Computed values

Formula & Symmetry & Case & Theory & Remark & ⁹¹Zr dipolar hyperfine term T (A∥ = a_iso + 2T) [MHz] \\
\hline
m-zirconium oxide & - & Co-on-Zr substitution (Co_{Zr}), charge -1, spin 2, about C1 symmetry, nucleus: Zr with 7 O at 2.05 to 2.29 Å, 3.82 Å from the atom with the most spin & DD-PBE0 on HSE06 geometries & hardly checked against measurements for such a metal; the isotropic part lacks core polarization & -0.73 \\
hafnium zirconate & Pc & Y–W complex (Y_{Zr}–W_{Hf}), polar orthorhombic phase, Hf and Zr in alternate (001) planes, charge -1, spin 1, about C1 symmetry, nucleus: Zr with 7 O at 2.04 to 2.25 Å, 3.44 Å from the atom with the most spin & r2SCAN on HSE06 geometries & hardly checked against measurements for such a metal; the isotropic part lacks core polarization; in a test radical the isotropic part was over 25% off the all-electron value & -0.30 \\
diamond (carbon) & - & Zr substitutional (Zr_{C}), charge -1, spin 1/2, about D2d symmetry, nucleus: Zr with 12 C at 1.93 to 2.60 Å, part of the defect and with the most spin & PBEsol on HSE06 geometries & hardly checked against measurements for such a metal; the orbital term is left out, and may be large; the isotropic part lacks core polarization & 13.1 \\
cubic Y2O3 & Ia-3 & Zr on Y's site next to Zr on Y's site, charge -1, spin 1/2, on the Y site with 6 O at a mean 2.28 Å and the Y site with 6 O at a mean 2.28 Å, about C1 symmetry, nucleus: Zr with 6 O at 2.10 to 2.81 Å, part of the defect, 3.49 Å from the atom with the most spin & DD-PBE0 on HSE06 geometries & hardly checked against measurements for such a metal; the orbital term is left out, and may be large; the isotropic part lacks core polarization & 0.34 \\
zirconium orthosilicate & I4₁/amd & P–N complex (P_{Si}–N_{O}), charge +1, spin 1/2, about Cs symmetry, nucleus: Zr with 7 O at 2.09 to 2.30 Å and 1 N at 2.26 Å, 2.26 Å from the atom with the most spin & DD-PBE0 on HSE06 geometries & the isotropic part lacks core polarization & 0.97 \\
monoclinic hafnium dioxide & P2₁/c & Zr–La complex (Zr_{Hf}–La_{Hf}), charge +1, spin 1, about C1 symmetry, nucleus: Zr with 7 O at 2.05 to 2.20 Å, part of the defect, 2.05 Å from the atom with the most spin & HSE & the isotropic part lacks core polarization & -0.37 \\
α-Al2O3 & R-3c & N on O's site next to Zr on Al's site, charge -1, spin 1/2, about C1 symmetry, nucleus: Zr with 1 N at 2.06 Å and 5 O at 2.07 to 2.22 Å, part of the defect and with the most spin & PBEsol on HSE06 geometries & hardly checked against measurements for such a metal; the orbital term is left out, and may be large; the isotropic part lacks core polarization & 26.3 \\